Calculated properties

r2SCAN+U run on VPO4·H2O (space group C2/c) finished: effective density of valence states at 300 K = 1.1e+21 per cm³, distance to the next valence band of its spin = 0.00 eV, distance to the valence top of the other spin = 1.47 eV